hybrid DFT (HSE06) predicts that defect complex of N_O and H near the interface of amorphous HfO2 on amorphous InGa3Zn2O8 (0.6 Å into the amorphous InGa3Zn2O8 from interface 1) (remark: one site in one model; not checked against measurements) has a binding energy (positive if bound) relative to interstitial H 4.9 Å into the amorphous InGa3Zn2O8 (Fermi level at the CBM of amorphous InGa3Zn2O8) of 1.17 eV.